Simulation summary

interfacial diffusion of Mg at the Cu(111)/TaN(0001) coincidence interface with N-terminated WC-type TaN, 4:3 lattice match, 30° rotation, strains of -0.6% and -0.6% in TaN
functional: r²SCAN
remark: this method missed its lab check; an idealized interface
relative stability of substitutional Mg (energy above the lowest-energy Mg state there): 0.00 eV
energy of the Mg_Cu–V_Cu pair relative to the most stable Mg state there: 0.14 eV

Mg diffusion along the (10-12)[1-210] symmetric tilt grain boundary in hcp Ru
functional: PBEsol
remark: the same calculation in r2SCAN missed its lab check
relative stability of substitutional Mg (energy above the lowest-energy Mg state there): 0.00 eV
energy of the Mg_Ru–V_Ru pair relative to the most stable Mg state there: 1.26 eV
relative energy of the Mg interstitial or interstitialcy, referenced to the most stable Mg state there: 4.02 eV